Computed values

With ωB97M-V//r2SCAN+rVV10, we obtain for the etch step (*Ge)2(*SiH)GeF + HF(g) + H2O(g) → (*Ge)2GeF2 + *SiH2 + H2O(g) (HF breaking the Ge-Si dimer bond, with H2O as the proton's relay) on Si0.5Ge0.5(100)-(2×1), with one H on each dimer atom (1.22 nm² cell) (remark: r2SCAN+rVV10 missed its lab check on barriers; one random arrangement of the alloy) an activation barrier (from the adsorbed state) of 1.67 eV, a transition-state energy (relative to the separated reactants) of 0.75 eV and a reverse barrier (from the adsorbed products) of 1.92 eV.